Calculated properties

We ran r2SCAN with half a core hole on an O atom (neighbours Zn at 2.05 Å (which has 5 O), Ga at 2.09 Å (5 O), In at 2.23 Å (6 O), In at 2.26 Å (6 O)) in amorphous InGaZnO_x (In/Ga/Zn molar ratio 3/2/1) (pristine, quenched model 1, 1 eV broadening, energies calibrated against the measured ZnO peak) (remark: such values missed their lab check; a learned potential made the glass) and found that its O K-edge onset energy (σ = 0.25 Mb) is 531.45 eV, its O K-edge absorption centroid position in the 528–548 eV window is 538.58 eV, its energy position of peak 1 of 2 in the O K-edge X-ray absorption near-edge structure is 534.0 eV and its photon energy of O K-edge absorption peak 2 of 2 is 538.0 eV.

We ran DFT (PBEsol) on a perovskite superlattice with CaTiO3 and CaHfO3 layered parallel to the (111) plane (alternating 3 and 1 cation layers, zero-stress cell, space group P21/c, pseudocubic axes a ≤ b ≤ c, single domain, 0 K, constant strain) (remark: the same calculation in r2SCAN+rVV10 missed its lab check; r2SCAN+rVV10 overestimates undoped CaTiO3's permittivity) and found that its mean static relative permittivity is 138, its static k value (out of plane) is 107, its ε_s along a is 126, its b-axis static dielectric constant is 144 and its static dielectric constant along c is 144.

We ran optB86b-vdW on r2SCAN geometries on Fe on Si's site in Ti5Si3 in P63/mcm (remark: not checked against measurements) and found that its heat of solution of iron (references: bulk Fe and bulk Si) is 2.20 eV.

When a Zn atom (with a share of the trapped electrons; neighbours O at 1.98, 2.01 and 2.09 Å; nearest metal Ga at 2.46 Å; 1.54 Å from the defect) at an O vacancy (charge 0; the missing O was bonded to 1 Ga and 2 Zn; nearest metals Ga at 1.5 Å, Zn at 1.5 Å, Zn at 1.9 Å, Ga at 3.0 Å and Zn at 3.3 Å) in amorphous Ga-Zn oxide (Ga:Zn = 1:2) is calculated with r2SCAN ΔSCF (remark: not checked against measurements; a learned potential made the glass), the Zn 2p chemical shift in binding energy, referenced to the average of all Zn sites in the defect-free film is -0.07 eV.

We ran RPBE on rescaled r2SCAN geometries on F trapped at a vacancy of N in Ta5N6 in P6_3/mcm, No. 193 (F with 4 Ta and 4 N neighbors, incl. vacancy formation, μ_F from HF with H2 released, μ_N from pure N) (remark: not checked against measurements; the real crystal is probably full of vacancies, unlike this ideal one) and found that its solution energy without ZPE correction is 2.38 eV and its E_sol incl. r2SCAN ZPE is 2.33 eV.

We ran r2SCAN+rVV10 on wurtzite GaN co-doped with Ca (8.33% of cation sites) and Ti (8.33% of cation sites) (ε = -2% (biaxial), (0001) film, Ga40Ca4Ti4N48 SQS supercell, collective wurtzite-to-wurtzite inversion via the layered-hexagonal geometry) (remark: not checked against measurements) and found that its ΔE_sw (switching barrier) is 567.9 meV per formula unit, its energy offset of the reversed-polarization state from the starting state, without dopant migration is 7.7 meV per formula unit and its P_s along c (ΔP/2) is 136.1 μC/cm².

When a surface O atom (bonded to H and Hf, and to Hf of the adsorbate; accepting an H bond from O; 1.7 Å below the adsorbate-free surface's top heavy atom) beside the adsorbed product of the step O-Hf(C5H5)(NMe2)2* + H2O → O-Hf(C5H5)(NMe2)(OH)* + HNMe2 (earlier: HfCp(NMe2)3 binds at O-H and loses NMe2 as HNMe2) on amorphous HfO2 with 6.7 OH groups/nm² (coverage = 0.84/nm2) is calculated with HSE06 ΔSCF on r2SCAN+rVV10 geometries (remark: its lab check passed, but had no case like this; one small patch, and a learned potential made the glass; the product may have lower forms), the O 1s core-level binding energy (CLBE, from the surface's pre-adsorption vacuum level, aligned to one measured peak) is 535.83 eV and the O 1s core-level shift with respect to the substrate line is 1.48 eV.

We ran PBEsol (partly with r2SCAN force constants) + T-matrix and Boltzmann transport on a hafnium substitutional on indium (Hf_In) in InN (defects of charge +1 at 1×10²⁰ cm⁻³, no scattering by free electrons or holes, mean over crystal directions) (remark: the same calculation in r2SCAN missed its lab check on dopants that give free carriers; the defect's scattering is probably a little low; the host's gap nearly or wholly closes in this functional) and found that its phononic thermal conductivity k_ph at 200 K is 137 W/(m·K), its phononic thermal conductivity k_ph at 400 K is 64.6 W/(m·K) and its phononic thermal conductivity k_ph at 600 K is 40.7 W/(m·K).

We ran DFT (r2SCAN) on an O atom (bonded to 4 Zn; 3.74 Å from the defect) (the higher in shift of 2 such) at an O vacancy (charge 0; the missing O was bonded to 4 Zn; nearest metals Zn at 1.5 Å, Zn at 1.5 Å, Zn at 1.9 Å, Zn at 2.4 Å and Zn at 3.4 Å) in amorphous gallium zinc oxide with an atomic Ga:Zn ratio of 1:5 (remark: not checked against measurements; a learned potential made the glass; with the core hole its sign may differ) and found that its initial-state O 1s core-level binding energy shift relative to the O average in the defect-free film is 0.14 eV and its O 1s binding energy shift in the initial-state approximation, relative to the same atom without the defect is -0.12 eV.

We ran r2SCAN+rVV10 on wurtzite ZnO with Cd replacing Zn at the 180° domain wall on (21-30) (IDB* inversion domain boundary, kinks every 2½ unit cells, wall step by motion of these kinks, defect charge 0, 1 defect per 89 Å² of wall) (remark: not checked against measurements) and found that its energy barrier for the domain wall to step through the defect in the easier direction is 0.414 eV, its migration barrier for the domain-wall step through the defect, harder direction is 0.416 eV, its overall DW propagation barrier across the defect site (easier direction) is 0.569 eV, its overall activation energy for the domain wall to cross the defect, harder direction is 0.605 eV and its domain-wall motion barrier without the defect, for the same wall area is 0.491 eV.

When a gallium substitutional on molybdenum (Ga_Mo) in Mo2C in Pbcn, No. 60 is calculated with DFT (r2SCAN), the QTAIM atomic charge q(Ga) is 0.71 e, the local magnetic moment on Ga is 0 μB, the Ω_rel is -0.3 Å^3, the minimum Ga-C distance is 2.16 Å and the minimum Ga-Mo distance is 2.69 Å.

We ran DD-r2SCAN on an iron substitutional on aluminum (Fe_Al) in rhombohedral LaAlO3 (net spin moment: 3 μB for charge +2, 2 μB for charge +1) (remark: the spin is unsure; a lower electronic state was found; such barriers missed their lab check, and real ones can be far lower) and found that its classical hole trapping barrier from configuration-coordinate potential energy curves, defect charge +1 before capture is 0.12 eV and its activation barrier for capture of a hole at charge +1, Marcus model is 0.10 eV.

We ran DFT (r2SCAN) on an In atom (bonded to 6 O; to 5 O without the defect; 2.53 Å from the defect) at interstitial H (charge -1; as a hydroxyl; nearest metals In at 2.5 Å, In at 2.7 Å, In at 2.8 Å, In at 3.2 Å and In at 3.3 Å) in amorphous In-Ga-Zn oxide (In:Ga:Zn = 4:1:1) (remark: such values missed their lab check, which had only other elements; a learned potential made the glass; metals trap two of the electrons, and in HSE06 such forms are almost never as stable as charge +1; includes a lasting rearrangement of the glass) and found that its ¹¹⁵In quadrupole coupling C_Q (eQV_zz/h) is -184 MHz and its η (EFG) is 0.79.

We ran RPBE//rev-vdW-DF2 on the reaction Ir(C2H4)2(Cp)* → Ir(C2H4)2* + (Cp)* on Ir(111) precovered with 7.4 O per nm² (1.61 nm² of surface per periodic cell) (remark: the barrier may be far too high, as the path may not begin at the reactant's lowest pose; DFT didn't follow the whole path; the reactant is unbound in this method, so this means little) and found that its forward activation barrier from the adsorbed reactant is 1.63 eV.

When the vacancy-germanium pair (Va_C–Ge_Si) in 4H-SiC (Si_h–C_k site pair, total magnetization 1 μ_B (q = +1) and 0 μ_B (q = 0)) is calculated with hybrid DFT (HSE06), the total mass-weighted distortion ΔQ (+1/0) is 1.98 amu^½ Å and the largest shift in atomic position between the relaxed +1 and 0 charge states is 0.16 Å.

We ran ωB97X-D3(BJ) on gaseous LaH(tBu)2⁻ (doublet, rearranged, anion of: bis(tert-butyl)hydridolanthanum) and found that its zero-point energy is 6.572 eV.

When the dissociation of adsorbed Al(CH3CH(CH2)CH3)Cl2 into adsorbed Al(CH3CH(CH2)CH3)Cl and Cl on Al/Ru-terminated RuAl(110) is calculated with RPBE//rev-vdW-DF2 (remark: this method puts whole depositions too far uphill), the reaction energy with each species adsorbed separately is 0.16 eV.

We ran r2SCAN+rVV10 on CH4 adsorbed on a fluorinated α-Al2O3(0001) surface bearing 5.1 terminal F/nm² and 5.1 bridging F/nm² (not dissociated, surface concentration 0.73E14 cm-2) and found that its closest nonbonded contact between adsorbate H and surface Al is 3.03 Å and its largest change in C–H bond distance upon adsorption is 0.005 Å.

We ran DD-r2SCAN + one-dimensional multiphonon theory with HSE06 coupling on the tellurium-platinum pair (Te_Si–Pt_Si) in Si (net spin moment: 0 μB for charge +2, 1 μB for charge +1) (remark: such values missed their lab check badly, and real capture can be far faster) and found that its σ_p(T = 300 K) for direct multiphonon capture of a hole at a defect of charge +1 is 3.9e-16 cm².

We ran LAK on r2SCAN geometries on an In atom (with a share of the trapped electrons; neighbours O at 2.13, 2.14 and 2.15 Å; nearest metal Zn at 2.65 Å; 4.02 Å from the defect) at interstitial H (charge -1; as a hydroxyl; nearest metals In at 2.5 Å, In at 2.6 Å, In at 2.6 Å, In at 2.8 Å and In at 2.9 Å) in amorphous indium zinc oxide with an atomic In:Zn ratio of 5:1 (remark: such values missed their lab check, which had only other elements; a learned potential made the glass; it may ionize in a larger cell; metals trap two of the electrons, and in HSE06 such forms are almost never as stable as charge +1) and found that its ¹¹⁵In quadrupole coupling C_Q (eQV_zz/h) is -336 MHz and its η (EFG) is 0.33.

We ran hybrid DFT (HSE06) on a nickel substitutional on zirconium (Ni_Zr) in monoclinic ZrO2 (net spin moment: 2 μB for charge 0, 1 μB for charge -1) (remark: the same atoms are lower as another defect; the host also self-traps holes; from an extrapolated curve; such barriers missed their lab check, and real ones can be far lower) and found that its classical hole trapping barrier from configuration-coordinate potential energy curves, defect charge -1 before capture is 0.01 eV and its activation barrier for capture of a hole at charge -1, Marcus model is 0.01 eV.

When the silicon-fluorine pair (Si_Hf–F_O) in ordered Hf0.5Zr0.5O2 in Pc, No. 7 (polar orthorhombic phase, Hf and Zr in alternate (001) planes, charge 0, spin 1/2, on the O site with 2 Hf and 1 Zr at a mean 2.11 Å, about C1 symmetry, nucleus: Hf with 7 O at 2.03 to 2.26 Å, 3.39 Å from the atom with the most spin) is calculated with PBEsol on HSE06 geometries (remark: this charge is never the stable one), the atomic spin population (Voronoi partitioning) is 0.011 electrons.

When amorphous indium gallium zinc oxide (In:Ga:Zn = 2:2:1 in atomic ratio) with interstitial hydrogen (N = 168 atoms, sample 4) is calculated with HISS + transition-state theory with r2SCAN prefactors (remark: a learned potential made the glass; the activation energy is too high, to judge by measurements), the log10 D (cm²/s) at 100 °C, E_F at the CBM, with trapping in charge state -1 is -23.6 and the log10 D (cm²/s) at 200 °C, E_F at the CBM, with trapping in charge state -1 is -19.1.

When the dissociation of SiH3CH3* into SiH2CH3* and H* on Si-terminated hexagonal MoSi2(10-11) is calculated with harmonic transition-state theory on RPBE//rev-vdW-DF2, the common logarithm of the rate constant of the back reaction in s⁻¹ per site, at 300 °C and unit coverages is 1.3 and the log₁₀ of the surface reaction probability per collision from the gas phase at 300 °C is -10.2.